[r²SCAN+rVV10] C8H6ClNO (P2_1/c): d_NN(H–N) = 1.03 Å, d_NN(C–H) = 1.08 Å, d_NN(C–O) = 1.23 Å, C–C nearest-neighbor distance = 1.38 Å, d_NN(C–Cl) = 1.75 Å
[r²SCAN+rVV10 shifted to the HSE06 gap] CsEuI2Cl (P4/mbm): direct absorption edge (α = 1 μm⁻¹) = 3.38 eV, computed excess of the optical onset over the energy gap = 0.19 eV, direct absorption edge (α = 10 μm⁻¹) = 3.88 eV, α_dir(589 nm) = 0.00 per μm, ideal solar cell efficiency for a 0.5 μm thick absorber with direct absorption only = 1.7 %
[r²SCAN+U] CsGaVF6 (P312): mean atoms-in-molecules (AIM) charge on Cs = 0.95 e, mean atoms-in-molecules (AIM) charge on Ga = 2.18 e, mean atoms-in-molecules (AIM) charge on V = 1.62 e, mean atoms-in-molecules (AIM) charge on F = -0.79 e
[r²SCAN] YFe3CoB (P6/mmm): electronic density of states at the Fermi level N(E_F) = 0.42 per eV per atom
[r²SCAN+rVV10] TlIn5Se7 (P21/m): G = 21.9 GPa, Young's modulus = 56.1 GPa, Poisson coefficient = 0.28, D_calc = 6.54 g cm⁻³, bulk modulus under hydrostatic loading = 42.0 GPa, universal anisotropy index A^U = 0.34
[r²SCAN] Zr3BN (Cmcm): electronic density of states at the Fermi level N(E_F) = 0.54 per eV per atom
[r²SCAN] Ba3Ru2O7 (I4/mmm): mean atoms-in-molecules (AIM) charge on Ba = 1.56 e, mean atoms-in-molecules (AIM) charge on Ru = 1.80 e, mean atoms-in-molecules (AIM) charge on O = -1.18 e
[r²SCAN+rVV10] Ba2SiSe4 (Ama2): m_e* = 0.62 m_0